DFT results

| Crystal | Space group | System | Theory | Result |
|---|---|---|---|---|
| CdTe | F-43m | H interstitial at the Cd-core 30° Shockley partial dislocation, Burgers vector 1/6⟨112⟩, line along ⟨110⟩, glide plane (111), core structure: glide set, unreconstructed, one defect per 18.5 Å of line | r2SCAN | distance from H to its nearest atom (in the bulk, charge +1) 1.67 Å; Löwdin charge of H (in the bulk, charge +1) -0.06 e |
| AlN | P63mc | H interstitial at a threading edge dislocation, Burgers vector 1/3⟨11-20⟩, line along [0001], glide plane (1-100), core structure: 4 ring, one defect per 10.0 Å of line | r2SCAN | distance from H to its nearest atom (at the core, charge +1) 1.03 Å; Löwdin charge of H (at the core, charge +1) 0.29 e; distance of its best site from the core's centre (charge +1) 1.8 Å; excess Voronoi volume of its best site in the clean core (charge +1) 7.1 % |